First-principles data

r²SCAN+U run on InGaV2O6 in P-6m2, no. 187 finished: enthalpy of formation = -2.10 eV per atom
r2SCAN run on Zn2Al2O5 in P21, no. 4 finished: total magnetic moment per atom = 0.00 μ_B/atom
AFQMC on the volume (with the RPA's size correction) run on Be2As2O7 in P-1, no. 2 finished: V_AFQMC = 8.63 Å^3/atom, ΔV/V (AFQMC − DFT) = -0.8 %, AFQMC bulk modulus = 195 GPa
r2SCAN run on BaPt2O5 in P-3m1, no. 164 finished: mean atomic volume = 14.2 Å^3/atom
r2SCAN run on YCr2ZrO6 in P21, no. 4 finished: energy by which the lowest altermagnetic ordering is favored over its best non-AM competitor = -10.2 meV per magnetic atom
r²SCAN+rVV10 run on In2Hf2(Se2)(P2Se6)Se4 in P-1 finished: signed distance to the hull of all other phases (positive above) = 45 meV per atom, cohesive energy of the solid = 3.95 eV per atom
r2SCAN run on Y2Cr3Sn5 in Pmma finished: maximum on-site magnetic moment = 3.02 Bohr magnetons, saturation magnetisation μ_0M_s = 0.00 T, spin polarization ratio at the Fermi energy (absolute value) = 0.00 %
r²SCAN+U+rVV10 run on NiZrSnO6 in P-1 finished: mass density = 5.72 g/cm³, signed distance to the hull of all other phases (positive above) = 159 meV per atom
HSE06 run on Ga2O3 in Cmc21 finished: calculated band gap E_g = 4.40 eV; vs experimental value: Ga2O3 (β, monoclinic): band gap = 4.6 eV (direct, approximate)
r2SCAN run on YFeSiO5 in C2/c, no. 15 finished: energy by which the lowest altermagnetic ordering is favored over its best non-AM competitor = -3.3 meV per magnetic atom
r2SCAN run on LiMn2Sn in I4/mmm, no. 139 finished: mean atomic volume = 17.0 Å^3/atom
r2SCAN run on ZrSn2 in Cmcm, no. 63 finished: total magnetic moment per atom = 0.00 μ_B/atom
r2SCAN run on MgNi2Pd5 in P4/mmm, no. 123, (001)-oriented surface finished: γ_surf = 1.52 J/m²
r²SCAN+U+rVV10 run on TiW2O7 in Cmmm, no. 65 (remark: the magnetic order is undecided) finished: total magnetic moment per atom = 0.00 μ_B/atom
r²SCAN+U run on ferrous molybdate in C2/m, no. 12 finished: mean atomic volume = 12.6 Å^3/atom
r2SCAN run on Mn2Co3Ga in R-3m, no. 166 finished: mean atomic volume = 12.9 Å^3/atom